Computed values

PET-OMAD-S (machine-learned potential) gives HfFeGa5 in P4/mmm (-1.2% uniaxial strain along [100]) a lowest zone-center optical phonon frequency (negative if imaginary) of 84.50 cm^-1.

DFT-PBEsol predicts that rhombohedral sodium lutetium sulfide in No. 166 has a lowest zone-center optical phonon frequency (negative if imaginary) of 121.3 cm^-1, an orientationally averaged electronic relative permittivity ε$_r$,∞ of 5.507, a n$_{avg}$ (long-wavelength limit, mean over directions) of 2.347 and a double refraction (n$_e$ − n$_o$) of -0.344.